MgFe2O3 (space group C2/m, no. 12) / r2SCAN (remark: not the ground state) / largest spin moment on one atom: 3.493 μB
WAlO4 (space group C2/m, no. 12), +1.5% shear, axes [100] and [010] / r2SCAN / lowest optical phonon at the zone centre (negative if imaginary): 157.9 cm⁻¹
Rb2AuAs (space group Cmcm, no. 63) / evGW0@r2SCAN / theoretical smallest direct gap: 1.897 eV
La2GaNiB2N2 (space group P-4m2, no. 115) / SCAN / volume: 13.5 Å³ per atom